Calculated properties

Crystal & Space group & Case & Theory & Remark & Result \\
\hline
β-CoGa & - & Ge-on-Co substitution, 1 in 16 & r2SCAN & doubtful: the cells may be in different spin or electronic states, so their differences needn't come from the stated change & ΔV/V (per-atom volumes) 4.263 % \\
monoclinic Ta$_2$PtGe$_2$ & C2/m, no. 12 & - & r2SCAN & - & formation enthalpy -0.30 eV/atom \\
cubic ScHfMo$_4$ & F$\bar{4}$3m, no. 216 & - & r2SCAN+SOC & - & DOS within ~0.4 eV of E$_F$ 0.789 states/eV per atom \\
Cd2MnSbO6 & C2/m & Hg substituting for Cd, 1 in 8 & r2SCAN & not the ground state & unit-cell edge length a 9.586 Å; unit-cell edge length b 5.430 Å; unit cell dimension c 5.301 Å; mean dopant–neighbour distance over the 5 closest atoms 2.368 Å; ΔV/V (per-atom volumes) 0.358 % \\
orthorhombic CuNi$_3$O$_4$ & Fmmm, no. 69 & - & r2SCAN+rVV10 & - & DOS within ~0.4 eV of E$_F$ 0.420 states/eV per atom; mixing energy relative to CuO and NiO in the P42/mmc structure 0.105 meV atom⁻¹ \\
tetragonal Ti$_3$MnRh$_2$ & P4/mmm, no. 123 & - & HSE12s & - & DOS within ~0.4 eV of E$_F$ 0.493 states/eV per atom \\
Cs2NbCl4I2 & I4/mmm & (100) surface, 7.7 Å film & r2SCAN & - & ⟨d$_{NN}$⟩ 2.781 Å; height difference between the highest and lowest nuclei in the film 7.163 Å; minimum interatomic distance 2.381 Å \\
tetragonal NiZnAl$_4$ (110) & I4$_1$/amd, no. 141 & 6.1 Å film & LDA & - & work function Φ 4.59 eV \\
trigonal dimagnesium silicate (Mg$_2$SiO$_4$) & P$\bar{3}$m1, no. 164 & Ta-on-Mg substitution (site 1 of 2), 1 in 8 & PBEsol & doubtful: two programs disagree under PBEsol & maximum site-projected spin moment 1.463 Bohr magnetons \\
orthorhombic Mg$_2$RhNiSb$_2$ (010) & Ibam, no. 72 & 6.2 Å film & HISS & - & work function Φ 4.34 eV \\
monoclinic MgZrTa$_2$O$_8$ & P2, no. 3 & F-on-O substitution (site 2 of 4), 1 in 16 & N12 & - & net spin magnetisation per cell 1 Bohr magnetons; maximum site-projected spin moment 0.402 Bohr magnetons \\
tetragonal gadolinium orthoniobate (101) & - & 4.7 Å film & PBEsol & - & specific surface energy 1.05 J/m2 \\
orthorhombic CoNiB$_2$ & Pmc2$_1$, no. 26 & - & r2SCAN & - & S-wave velocity of the polycrystalline material 4.296 km s⁻¹; Debye temperature derived from elastic moduli 722.0 K \\
tetragonal SrCaMg$_8$Ge$_6$ & I4/mmm, no. 139 & - & r2SCAN & - & DOS within ~0.4 eV of E$_F$ 0.146 states/eV per atom; mixing energy relative to SrMg$_4$Ge$_3$ and CaMg$_4$Ge$_3$ in the P4/mmm structure 1.054 meV atom⁻¹ \\
LaScCu2Ni2 & P-3m1 & - & PET-OMat-S (machine-learned potential) & - & formation enthalpy -0.29 eV/atom \\
tetragonal MnPdNiGa (100) & I$\bar{4}$m2, no. 119 & 3.8 Å film & r2SCAN+SOC & - & work function Φ 4.27 eV \\
rhombohedral LaYSbBi & R3m, no. 160 & - & r2SCAN & - & formation enthalpy -1.35 eV/atom \\
monoclinic InGa$_4$As$_2$Sb$_3$ & Cm, no. 8 & Se-on-Sb substitution (next to 4 Ga), 1 in 9 & r2SCAN+D4 & doubtful & substitution energy -0.01 eV \\
BaRh2In5 & Immm & (010) surface, 19.5 Å film & HSE06 & - & DOS within ~0.2 eV of E$_F$ 0.429 states/eV per atom \\
orthorhombic Mg$_2$LaPt (010) & Cmcm, no. 63 & 10.3 Å film & r2SCAN & - & specific surface energy 0.91 J/m2 \\
orthorhombic Co$_2$Pt$_7$ & Fmmm, no. 69 & - & r2SCAN-L & - & net spin moment 0.69 Bohr magnetons per atom \\
cubic MoMnAs (110) & F$\bar{4}$3m, no. 216 & 11.9 Å film & r2SCAN+rVV10 & doubtful & net spin moment 0.23 Bohr magnetons per atom \\
orthorhombic TiPt (001) & Pnma, no. 62 & 8.2 Å film & TM & - & DOS within ~0.2 eV of E$_F$ 0.909 states/eV per atom \\
KBr3 & R-3m & Se substituting for Br (2-fold site), 1 in 24 & r2SCAN+rVV10 & - & substitution energy 1.51 eV \\